Calculated properties

Crystal & Symmetry & System & Theory & Remark & Result \\
\hline
pre-reaction complex of the gas-phase protolysis IrCl(CO)3 + (CH3)2NNH2 → Ir(CH3N(CH3)NH)(CO)3 + HCl & - & singlet & r²SCAN-D4//ωB97X-D3(BJ) & not checked against measurements & H_rel (298 K, separated reactants as zero) -47.1 kJ mol⁻¹ \\
θ-alumina & - & (F_{O} + F_{O}) complex, charge -1, spin 1/2, on the O site with 3 Al at a mean 1.83 Å and the O site with 3 Al at a mean 1.79 Å, about C1 symmetry, nucleus: Al with 2 O at 1.83 to 1.87 Å, 1 F at 1.98 Å and 1 Al at 2.46 Å, with the most spin & r²SCAN on HSE06 geometries & the isotropic part lacks core polarization & isotropic ²⁷Al HFCC 53.2 MHz; axial part b of the aluminum-27 hyperfine interaction (A∥ = A_iso + 2b) 32.4 MHz \\
hydroxylated monoclinic HfO2(001), with 7.6 bridging OH per nm² & - & O atom (bonded to H and C; accepting an H bond from O, donating an H bond to O) of intact adsorbed hexafluoroacetylacetone (enol), coverage 0.95 per nm² & r²SCAN+rVV10 & at best metastable, as a reacted form is lower & bond length d(O-H) 0.97 Å; bond length d(O-C) 1.41 Å; H-to-acceptor distance in the hydrogen bond received from oxygen 1.92 Å; H···O hydrogen-bond length (as donor) 2.14 Å; z coordinate relative to the highest non-hydrogen atom of the slab without adsorbate 1.7 Å \\
single CH4 molecule on freestanding single-layer h-BN with a 13-atom pore of the three rings around one B, its 9 edge atoms each terminated by one H & - & - & RPBE-D3(0) on r²SCAN+rVV10 geometries & r2SCAN+rVV10 missed its lab check on the few such cases measured & adsorption energy (in its physisorption well on the way out, negative if bound) -0.224 eV; adsorption energy (in its physisorption well on the way in, negative if bound) -0.221 eV \\
cubic carbon & Fd-3m, no. 227 & (O_{C} + O_{C}) complex, charge -1, Cs but nearly C2h symmetry, atom: the defect's O with the shorter distance to its nearest C, with 2 C as neighbours & r²SCAN & - & largest wavenumber from the one-atom partial Hessian (rest of the lattice frozen) 931 cm⁻¹; single-atom vibrational frequency along the axis of intermediate stiffness with all other atoms frozen 767 cm⁻¹; lowest vibrational wavenumber from the single-atom partial Hessian (all other atoms frozen) 402 cm⁻¹ \\
β-Si3N4 & P63/m & B on Si's site next to Ti on Si's site, charge 0, spin 1/2, about Cs symmetry, nucleus: Si with 4 N at 1.70 to 1.78 Å, 1.78 Å from the atom with the most spin & r²SCAN on HSE06 geometries & the isotropic part lacks core polarization & isotropic hyperfine constant a(²⁹Si) 23.5 MHz; anisotropic ²⁹Si hyperfine constant b (A∥ = a + 2b) 0.35 MHz \\
baddeleyite (zirconia) & - & (Y_{Zr} + Ta_{Zr}) complex, charge +1, spin 1/2, about C1 symmetry, nucleus: Y with 7 O at 2.18 to 2.36 Å, part of the defect, 2.36 Å from the atom with the most spin & HSE & the isotropic part lacks core polarization & ⁸⁹Y hyperfine A-tensor eigenvalue of smallest magnitude 3.19 MHz; intermediate-magnitude principal value of the ⁸⁹Y hyperfine tensor 3.32 MHz; largest-magnitude principal component of A(⁸⁹Y) 3.62 MHz \\
supported Re_4 cluster on bare ZrN(100) & - & lowest flat-lying form & r²SCAN+rVV10 & - & shortest Re-Re distance in the cluster 2.40 Å; minimum distance to surface N atoms 2.04 Å; Bader charge transfer from the cluster to the support (positive when the cluster loses electrons) -0.94 e; sum of the Hirshfeld spin moments of the cluster atoms 0.0 Bohr magnetons; cluster–support adhesion energy, E_adh (gas-phase cluster fixed in the adsorbed geometry as reference, positive for binding) 11.88 eV \\
van der Waals bilayer of WSSe in AbA BcB registry with the S sides of its two S-W-Se layers facing each other & - & at +2% biaxial strain, sites lettered from the bottom, anions in capitals & HSE06 on r²SCAN+rVV10 geometries & not checked against measurements & E_v(Γ) vs. top-surface vacuum level -4.873 eV; share of the VBM partial charge density in layer 1 from the bottom 47 %; share of the VBM partial charge density in layer 2 from the bottom 53 %; E_CBM(K) − E_vac (top side) -3.709 eV; share of the CBM partial charge density in layer 1 from the bottom 100 %; share of the CBM partial charge density in layer 2 from the bottom 0.00 % \\
reaction Pt(CH3)2(CO)2* → Pt(CH3)2(CO)* + CO* on Si-terminated PtSi(011) (axes b < a < c) precovered with 3.8 N(CH3)2 per nm² & - & 1.58 nm² cell & optB88-vdW//rev-vdW-DF2 & the same calculation in rev-vdW-DF2 missed its lab check on clean surfaces' barriers & energy barrier for the surface reaction from the adsorbed initial state 0.42 eV; E_a,app (from the gas-phase reactant) -0.45 eV; E_TS(covered) − E_TS(clean), both relative to the gas phase 0.37 eV \\
first-order saddle point on the gas-phase protolysis pathway from Ta(CH3)2(NH2)Cl2 + NH3 to Ta(CH3)(NH2)2Cl2 + CH4 & - & singlet path & ωB97X-D3(BJ) & - & breaking Ta–C bond length 2.49 Å; Mayer bond order for the Ta-C bond being cleaved 0.53; breaking H–N bond length 1.31 Å; Mayer bond order for the H-N bond being cleaved 0.40; incipient Ta–N bond distance 2.17 Å; Ta–N Mayer bond order (forming bond) 0.70 \\
low-cristobalite SiO2(101) (single-silanol coverage: 4.9 nm⁻²) & - & band of the bend of OH bonded to Ru and Si (one mode per cell) at the reacting site before the step O-Ru(C5H5)* + HCOOH → O-Ru(O2CH)* + CpH (earlier: RuCp2 binds at O-H and loses Cp as CpH), 1.6 nm² cell & rev-vdW-DF2 & not checked against measurements & integrated IR absorption intensity per cell, polarised along the surface normal 0.5 km/mol \\
surface reaction CH3OH(ads) → CH3(ads) + OH(ads) on PF3-covered Mo(110) (3.6 PF3 per nm²) & - & 1.12 nm² cell & RPBE//rev-vdW-DF2 & any barrier to entering the layer is left out & E_a,app (from the gas-phase reactant) 0.76 eV \\
aqueous cleavage of the Hf-O bond of Hf(OH)3-OTi(OH)3 (a cluster model of doped or mixed HfO2) by F⁻ & - & 3 further explicit waters, etchant at 1 mol/L, a path on which the metal first binds the new group & r²SCAN-D4/SMD//B3LYP-D4 & this method missed its lab check; includes the metal's uptake of water; the metal may hold too few waters; forms with a further bridge, which can be much lower, were left out & Gibbs free energy of the first transition state (Hf-F bond formation) relative to the separated reactants at 25 °C -18.4 kJ mol⁻¹; G_rel of the intermediate after coordination of a new non-water ligand to the metal and before bond cleavage (25 °C, reference: separated reactants) -77.1 kJ mol⁻¹; ΔG of TS2 vs. separated reactants (Hf–O cleavage, 25 °C) -19.2 kJ mol⁻¹; ΔG of the product complex vs. separated reactants (25 °C) -50.3 kJ mol⁻¹ \\
TaN(001)/a-Al2O3/TaN(001) stack with 4.8 extra O atoms per nm² & - & O atom (bonded to 3 Al at 1.75 to 1.80 Å; 2.6 Å from the defect's centre; 4.3 Å into the amorphous Al2O3 from the electrode's outer plane) at interstitial F (2.0 Å into the amorphous Al2O3 from the electrode's outer plane) in a stack & r²SCAN ΔSCF & atoms' shifts narrowly missed their lab check; one small model of the interface; the stack has a lower, rebuilt form; the shift's zero is unsure by a few tenths of an eV & O 1s binding energy minus its average over sites 3 to 5.5 Å from the metal in amorphous Al2O3 without the defect 0.65 eV \\
amorphous SiO2 on the (-201) surface of β-Ga2O3 & - & interstitial H (charge +1; 0.3 Å into the β-Ga2O3 from the interface; nearest its centre are H at 0.0 Å, O at 1.0 Å and Ga at 2.6 Å) in a stack & PBEsol on HSE06 geometries & atoms' shifts narrowly missed their lab check; one small model of the interface; a lower structure may be missing & defect-induced initial-state O 1s core-level shift for one atom 3.1 Å from the defect center 0.45 eV; defect-induced O 1s XPS binding energy shift in the initial-state approximation for the one atom of the lower-valued of 2 types located 3.2 Å from the center of the defect 0.39 eV; defect-induced initial-state O 1s binding-energy shift for one atom 3.2 Å from the defect center (higher-valued of 2 site types at that distance) 0.50 eV; change in O 1s binding energy on introducing the defect (initial-state model, 2-atom average at 3.4 Å from the defect centre) 0.69 eV; defect-induced initial-state Si 2p core-level shift for one atom 3.4 Å from the defect center 0.38 eV; defect-induced initial-state O 1s core-level shift for one atom 3.5 Å from the defect center 0.72 eV \\
thermal ALD of Ir on Ir(211) using sequential pulses of Ir(hfac)(CO)2, O3 and H2 & - & doses: 10 Pa for 2 s then 100 Pa for 10 s then 100 Pa for 10 s, with 5 s purges, hfac: hexafluoroacetylacetonate & a mean-field microkinetic model on optB88-vdW//rev-vdW-DF2 (worse than guessing on published processes) & this model missed its lab check; every site acts as a step edge in the model; the precursor already loosens a ligand as it lands; the model has no sink for the precursor's carbon, so any that stays limits growth & lowest deposition temperature within the ALD window, scanned from 50 to 400 °C 125 °C \\
H2O* → OH* + H* step on an Ru(10-15) slab with 1.2 chd per nm² already adsorbed & - & 1.69 nm² cell, chd: 1,3-cyclohexadiene & r²SCAN+rVV10//rev-vdW-DF2 & the same calculation in rev-vdW-DF2 missed its lab check on clean surfaces' barriers; the clean surface's cell may differ in width & E_TS(covered) − E_TS(clean), both relative to the gas phase 0.32 eV \\
Mg at the Ir(111)/TiN(111) coincidence interface with N-terminated TiN & - & one solute atom per 1.02 nm², matched at 16:13 surface cells, rotated by 13.9°, TiN strained by 0.8% and 0.8% & r²SCAN & not checked against measurements; an idealized interface, with no sites tried inside the TiN & solute segregation energy to the free Ir fracture surface relative to a substitutional site in bulk Ir (negative if bound) -2.24 eV \\
Ge(110) terminated with one F per outermost Ge atom & - & etch step (*Ge)GeF3 + Br(g) → *Ge• + GeBrF3(g) (Br• breaking the last Ge-Ge back bond; once the site has reacted with 2 F2), 1.36 nm² cell & rev-vdW-DF2//r²SCAN+rVV10 & r2SCAN+rVV10 missed its lab check on barriers; semilocal DFT tends to lower or remove radicals' barriers & activation energy E_a, referenced to the adsorbed state 0.14 eV \\
non-crystalline In–Ga–Zn oxide with [In]:[Ga]:[Zn] = 1:2:1 & - & O atom (bonded to 3 Ga; 3.13 Å from the defect) at an O vacancy (charge 0; the missing O was bonded to 1 In, 1 Ga and 1 Zn; nearest metals In at 1.3 Å, Ga at 1.7 Å, Zn at 3.2 Å, In at 3.4 Å and Zn at 3.5 Å) & r²SCAN & not checked against measurements; a learned potential made the glass; includes a lasting rearrangement of the glass; with the core hole its sign may differ & initial-state chemical shift of the O 1s binding energy from its mean in the defect-free film 0.10 eV; initial-state contribution to the O 1s binding energy shift, referenced to the same atom with no defect present -0.10 eV \\
ordered Hf0.5Zr0.5O2 & Pc, no. 7 & (Mg_{Hf} + La_{Hf}) complex, polar orthorhombic phase, Hf and Zr in alternate (001) planes, charge 0, spin 1/2, about C1 symmetry, nucleus: O with 2 Hf at 2.08 to 2.14 Å, 1 O at 2.15 Å and 1 Zr at 2.22 Å, 2.15 Å from the atom with the most spin & PBEsol on HSE06 geometries & a lower, rearranged state exists & ¹⁷O Fermi contact term -42.3 MHz; anisotropic ¹⁷O hyperfine coupling constant b (A∥ = a + 2b) -57.6 MHz; ¹⁷O nuclear quadrupole coupling e²Qq/h -4.87 MHz; ∫(ρ↑ − ρ↓) dV over the atom's Voronoi cell 0.366 electrons \\
InGaZnO4 (R3m) with Tl on 11.1% of the Zn sites (1.4×10²¹ cm⁻³) & - & crystal with Ga and Zn in separate layers, periodic array of neutral dopants, at the undoped r2SCAN lattice, no spin-orbit coupling & LAK on r²SCAN geometries & not checked against measurements; one dopant per cell can't show mixed charge states & number of free electrons per dopant atom 1 \\
HfSiO4 & I41/amd & Al on Si's site next to Ti on Hf's site, charge 0, spin 1/2, about Cs symmetry, nucleus: Si with 4 O at 1.61 to 1.64 Å, 3.88 Å from the atom with the most spin & DD-PBE0 on HSE06 geometries & the isotropic part lacks core polarization & isotropic hyperfine constant a(²⁹Si) 1.25 MHz; anisotropic ²⁹Si hyperfine constant b (A∥ = a + 2b) -0.22 MHz \\